DFT results

FePt4CuGa2 [P4/mmm] by r2SCAN -> 450 nm reflectance 46 %, 550 nm reflectance 55 %, 633 nm reflectance 55 %, 650 nm reflectance 56 %
In2Bi [Fmmm] by r²SCAN+rVV10 -> 450 nm reflectance 85 %, 550 nm reflectance 82 %, 633 nm reflectance 80 %, 650 nm reflectance 80 %